DFT results

We ran r2SCAN on monoclinic Li3CeNp2Se6 (#12) and found that its electron density of states mass is 0.75 m_e, its effective density of conduction states at 300 K is 1.6e+19 per cm³, its distance to the next conduction band of its spin is 0.23 eV, its distance to the conduction bottom of the other spin is 0.46 eV, its hole density of states mass is 16 m_e and its effective density of valence states at 300 K is 1.6e+21 per cm³.

We ran r2SCAN on monoclinic NaAuSe2 (#14) and found that its electron density of states mass is 3.4 m_e, its effective density of conduction states at 300 K is 1.6e+20 per cm³, its distance to the next conduction band is 0.00 eV, its hole mass is 1.8 m_e, its hole density of states mass is 2.1 m_e and its effective density of valence states at 300 K is 7.8e+19 per cm³.

We ran r²SCAN+rVV10 on triclinic C13H16ClCuN3O3 (#2) and found that its electron density of states mass is 22 m_e, its effective density of conduction states at 300 K is 2.6e+21 per cm³, its distance to the next conduction band of its spin is 1.51 eV, its hole mass is 19 m_e, its hole density of states mass is 7.8 m_e and its effective density of valence states at 300 K is 5.5e+20 per cm³.

We ran r²SCAN+rVV10 on monoclinic K3GaS3 (#12) and found that its electron density of states mass is 0.36 m_e, its effective density of conduction states at 300 K is 5.4e+18 per cm³, its distance to the next conduction band is 0.86 eV, its hole mass is 3.9 m_e, its hole density of states mass is 3.1 m_e and its effective density of valence states at 300 K is 1.4e+20 per cm³.

We ran r2SCAN on cubic Li2MgSi (#215) and found that its electron density of states mass is 1.5 m_e, its effective density of conduction states at 300 K is 4.5e+19 per cm³, its distance to the next conduction band is 0.00 eV, its hole mass is 0.28 m_e, its hole density of states mass is 2.0 m_e and its effective density of valence states at 300 K is 7.1e+19 per cm³.

When trigonal KCaVCl6 (#163) is calculated with r²SCAN+U+rVV10, the electron density of states mass is 4.5 m_e, the effective density of conduction states at 300 K is 2.4e+20 per cm³, the distance to the next conduction band of its spin is 0.00 eV, the distance to the conduction bottom of the other spin is 1.22 eV, the hole mass is 13 m_e and the hole density of states mass is 9.0 m_e.

We ran r²SCAN+U on trigonal YMnPaO6 (#149) and found that its electron density of states mass is 13 m_e, its effective density of conduction states at 300 K is 1.2e+21 per cm³, its distance to the next conduction band of its spin is 0.00 eV, its hole mass is 1.4 m_e, its hole density of states mass is 1.3 m_e and its effective density of valence states at 300 K is 3.8e+19 per cm³.

We ran r²SCAN+rVV10 on triclinic C11H17NO9Zn (#1) and found that its electron density of states mass is 11 m_e, its effective density of conduction states at 300 K is 9.2e+20 per cm³, its distance to the next conduction band is 0.09 eV, its hole mass is 8.5 m_e, its hole density of states mass is 5.4 m_e and its effective density of valence states at 300 K is 3.1e+20 per cm³.